Mg6Te5Se (space group C2/m)
functional: hybrid DFT (HSE06)
cell volume per atom: 25.1 Å3/atom

V2CuGa (space group #11), (001)-oriented surface, 8.3 Å thick
functional: DFT-PBEsol
density of states within about 0.2 eV of the Fermi energy: 0.794 states/eV per atom

Nb5Mo4Fe (space group P4/mmm), (110) surface, 9.0 Å film
functional: DFT-PBEsol
mean distance to the closest neighbouring atom: 2.641 Å
extent of the slab's atomic coordinates along the surface normal: 6.696 Å
closest atom–atom distance: 2.425 Å

GdScSb (space group #129), (001)-oriented surface, 8.2 Å thick
functional: DFT-PBEsol
work function φ: 2.50 eV

Co3Sn7 (space group #229), Sb-on-Sn substitution (Sb_Sn) (7-fold site), on 1 of 28 sublattice sites
functional: PET-OMAD-S (machine-learned potential)
substitutional energy: 0.28 eV

Ta2NbC3 (space group Cmcm), (001) surface, 8.9 Å film
functional: DFT-PBEsol
theoretical VBM–CBM gap: 0.00 eV

InGa2Al3P6 (space group #5), (100)-oriented surface, 11.7 Å thick
functional: DFT (LDA)
remark: doubtful: it includes the strain energy of another functional's geometry
E_surf: 1.02 J m-2

SrLa2InN (space group #123), neutral vacancy on the N sublattice (V_N), 30-atom host supercell
functional: r2SCAN+D3(BJ)-ATM
density of states within about 0.4 eV of the Fermi energy: 0.553 states/eV per atom

In3Sn (space group #123), neutral vacancy on the Sn sublattice (V_Sn), 32-atom host supercell
functional: DFT (r2SCAN)
average displacement of first-nearest-neighbor atoms away from the defect site: -0.089 Å
maximum change in position of a host atom: 0.209 Å

Mo3WCr2Pd2N2 (space group #69)
functional: DFT (r2SCAN)
remark: doubtful
net spin moment: 0.25 μ_B/atom

AuSnAs (space group #156), (11-20)-oriented surface, 3.9 Å thick
functional: hybrid DFT (HSE06)
density of states within about 0.2 eV of the Fermi energy: 0.531 states/eV per atom

MgZr2 (space group #12), Na-on-Zr substitution (Na_Zr), on 1 of 24 sublattice sites
functional: r2SCAN+SOC
density of states within about 0.4 eV of the Fermi energy: 0.759 states/eV per atom

Mg2PdAl (space group #194), (11-20)-oriented surface, 10.9 Å thick
functional: DFT (r2SCAN)
E_surf: 1.23 J m-2

SrCaMg8Ge6 (space group I4/mmm)
functional: rev-vdW-DF2
remark: doubtful: it includes the strain energy of another functional's geometry
excess enthalpy over a mechanical mixture of P4/mmm SrMg4Ge3 and P4/mmm CaMg4Ge3: 1.060 meV per atom

NaBeP (space group #129)
functional: sX-LDA
theoretical direct gap Eg,dir: 1.926 eV
hole effective mass (harmonic mean over directions): 0.351 m_0

Nb10Sn7 (space group P-31m)
functional: DFT-PBEsol
density of states within about 0.4 eV of the Fermi energy: 0.653 states/eV per atom

In4SnTe5 (space group #139), (100)-oriented surface, 8.8 Å thick
functional: r2SCAN+D3(BJ)+SOC
density of states within about 0.2 eV of the Fermi energy: 0.413 states/eV per atom

Ta2Se (space group #129), Pb-on-Ta substitution (Pb_Ta) (13-fold site), on 1 of 16 sublattice sites
functional: optPBE-vdW
density of states within about 0.4 eV of the Fermi energy: 0.510 states/eV per atom

Mg3SnSe4 (space group #121), (100)-oriented surface, 15.4 Å thick
functional: DFT (r2SCAN)
work function φ: 5.51 eV

Sc2AuAl3 (space group #166), In-on-Au substitution (In_Au), on 1 of 8 sublattice sites
functional: DFT (LDA)
remark: doubtful: it includes the strain energy of another functional's geometry
substitutional energy: 1.39 eV

Ta3WMo8 (space group #71)
functional: EAM (force field)
bulk elastic modulus: 253 GPa

L21 NbRu2Al
functional: WC
density of states within about 0.4 eV of the Fermi energy: 0.124 states/eV per atom

K2NiF6 (space group Fm-3m), (111) surface, 14.0 Å film
functional: DFT (LDA)
theoretical direct gap Eg,dir: 1.495 eV

Ti6RuFe (space group #139)
functional: hybrid DFT (HSE06)
remark: doubtful: it includes the strain energy of another functional's geometry
E_form: -0.17 eV atom⁻¹

Sc4PdGa3 (space group #25), Hf-on-Sc substitution (Hf_Sc) (next to 7 Ga), on 1 of 16 sublattice sites
functional: DFT (r2SCAN)
substitutional energy: 0.46 eV

MgZnSn3O8 (space group #8)
functional: hybrid DFT (HSE06)
theoretical width of the largest electronic gap close to EF: 3.699 eV
theoretical highest occupied to lowest unoccupied eigenvalue gap: 3.699 eV

Cd2Zn3S3Se2 (space group #44), (100)-oriented surface, 4.0 Å thick
functional: DFT (r2SCAN)
theoretical direct gap Eg,dir: 2.637 eV

BaLa4 (space group I4/mmm), (101) surface, 7.3 Å film
functional: hybrid DFT (HSE06)
theoretical VBM–CBM gap: 0.00 eV

BaLaSi2 (space group #11), Hf-on-Ba substitution (Hf_Ba), on 1 of 8 sublattice sites
functional: DFT (LDA)
density of states within about 0.4 eV of the Fermi energy: 0.697 states/eV per atom

Rb2MgCl2Br2 (space group #139)
functional: SevenNet-0+D3(BJ) (machine-learned potential)
cell volume per atom: 30.5 Å3/atom

ZrNi2Al5 (space group #139)
functional: hybrid DFT (HSE06)
density of states within about 0.2 eV of the Fermi energy: 0.235 states/eV per atom

Pb3SSe2 (space group #11), (010)-oriented surface, 6.4 Å thick
functional: hybrid DFT (HSE06)
E_surf: 0.43 J m-2